Computed values

SrNb2O4 (Pbcm), electron transport | r²SCAN+SOC | thermopower at 300 K for a doping level of 1e+18 cm⁻³: -628 μV/K | thermopower at 300 K for a doping level of 1e+19 cm⁻³: -430 μV/K | thermopower at 300 K for a doping level of 1e+20 cm⁻³: -236 μV/K | thermopower at 300 K for a doping level of 1e+21 cm⁻³: -62 μV/K